Simulation summary

- Ag1 Cd1 Ga1 Te3(5 1 $\bar{2}$) slab in Cm: r2SCAN+rVV10 surface energy γ 0.38 J/m²
- Cs2 Li2 O4 Si1 in P$\bar{1}$: the RPA on the volume (on r2SCAN's orbitals) V$_0$ (RPA) 15.79 A^3/atom
- La1 O6 Pu2 in P$\bar{3}$m1: r²SCAN heat of formation -3.48 eV per atom
- In3VO6 in R-3: spin-polarised G0W0@HSE06 (with r2SCAN+U's spin-orbit coupling added) conduction band edge spin splitting (HSE06+G0W0 with SOC) 0.09 eV, SOC-corrected G₀W₀ bandgap (HSE06 starting point) 1.93 eV, E(lowest empty d) − E$_{CBM}$ (G₀W₀/HSE06 + SOC) 1.39 eV
- Sr2Mg2P3 in C2/m: HSE06 calculated direct band gap 1.21 eV
- NbAu in Cmme, (001) surface: r²SCAN surface energy γ 1.08 J/m²
- Ge1 In1 Se1 in R$\bar{3}$m: vdW-DF-cx atomic volume 27.2 A^3/atom
- Mg6RuO8 in Fm-3m: r²SCAN atomic volume 10.0 A^3/atom
- Mg2Si2AsP3 in C2, (30-1) surface: r²SCAN surface energy γ 0.86 J/m²
- As1 Ga1: r²SCAN heat of formation -0.45 eV per atom; vs expt.: formation enthalpy = -71 kJ/mol, or -0.368 eV/atom (298 K)
- Al5 Mn6 Ti1 in Immm: r²SCAN calculated E$_{gap}$ 0.00 eV
- BaPo in Fm-3m: r²SCAN K$_0$ 28 GPa
- GaSiO3 in I41/a: r²SCAN heat of formation -2.39 eV per atom
- In3CrF6 in Pnnm, (210) surface: r2SCAN+U surface energy γ 0.20 J/m²
- As2 Fe1 Ti3 in P$\bar{4}$m2: r²SCAN magnetization M 0.00 μB/atom
- Au2 Nd2 Pd1(2 0 $\bar{1}$) slab in C2/m: r²SCAN E$_{vac}$ − E$_F$ 2.85 eV